Computed values

formula	theory	remark	computed E_Tauc [eV]
amorphous Ge₃₁Sb₃₀Te₁₄Se₂₅	r2SCAN with HSE06's shift	a learned potential made the glass; this method failed a lab check: Tauc gap, between like materials	0.372
amorphous In₁₉Ge₂₇Te₅₄	r2SCAN with HSE06's shift	a learned potential made the glass; this method failed a lab check: Tauc gap, between like materials	0.569